- HfPbSe4Tl2 (C2/c), neutral Pb antisite on the Tl site (Pb_Tl), 32-atom simulation cell: revM06 (remark: doubtful: a hybrid seldom loses a moment, so this one has probably kept a false state from its start) calculated widest DOS gap near the Fermi level EF 1.365 eV, calculated gap between the highest occupied and lowest unoccupied levels 0.000 eV, net magnetic moment of the simulation cell (spin only) 0.000 μ_B, max. atomic spin moment ms 0.000 μ_B
- BaInSr (F-43m), (110) slab, thickness t = 14.4 Å: LDA (remark: doubtful: it includes the strain energy of another functional's geometry) surface energy per unit area 0.46 J/m^2
- CuMnSe3Sr (P2_1/m), (010) slab, thickness t = 7.8 Å: HSE06 calculated band gap 0.00 eV
- Mn2Nb3Ru (P4/mmm), Nb-site Hf (Hf_Nb) (next to 8 Mn and 6 Nb), sublattice concentration 1/12: r2SCAN substitution energy E_sub -0.51 eV
- Hf6In2S (Fm-3m), In-site Sn (Sn_In), sublattice concentration 1/8: PBEsol (remark: doubtful) substitution energy E_sub -0.14 eV
- B2 ruthenium aluminide, Ru-site vanadium, sublattice concentration 1/16: r2SCAN DOS near EF (about ±0.4 eV) 0.612 states/eV per atom
- Co2Pt (I4/mmm): PBEsol lattice constant a 2.630 angstrom, lattice constant c 10.52 angstrom, crystal density 14.29 g/cm^3, average distance from each atom to its closest neighbor 2.483 angstrom, min. internuclear distance 2.409 angstrom
- MgO10V4 (P-1), neutral missing O atom (Va_O) (site 3 of 5), 30-atom supercell, elemental reference states: HSE06 defect formation energy 4.02 eV
- ordered W0.2Mo0.8Se2 (Cm), free-standing 2D crystal, 2 ML: LDA (remark: doubtful) ionization energy 5.37 eV
- LN-type zinc metastannate, Sn-site Ag (Ag_Sn), sublattice concentration 1/8: PBEsol net magnetic moment of the simulation cell (spin only) 1 μ_B, max. atomic spin moment ms 0.343 μ_B
- Al4Ni5Sc (P4/mmm): r2SCAN average volume per atom 12.5 Å^3/atom
- Ba2InO6Os (Fm-3m), neutral missing O atom (v_O), 40-atom simulation cell: HSE06 (remark: not the ground state; doubtful) calculated widest DOS gap near the Fermi level EF 1.242 eV, calculated gap between the highest occupied and lowest unoccupied levels 1.242 eV, net magnetic moment of the simulation cell (spin only) 8 μ_B, max. atomic spin moment ms 2.155 μ_B
- Ba2La4O9Sr (R3): r2SCAN average volume per atom 19.3 Å^3/atom
- Ca3Au8Si3 (P-1), Cu substituting for Au (site 4 of 4), 1 in 16: WC DOS near EF (about ±0.4 eV) 0.359 states/eV per atom
- CoNb2, thin film exposing the (101) face, approx. thickness 10 Å, Mn instead of the outermost Co: SG4 calculated band gap 0.00 eV
- LaTaN2O (P21/m): r2SCAN+D3(BJ)-ATM me* 0.69 m_0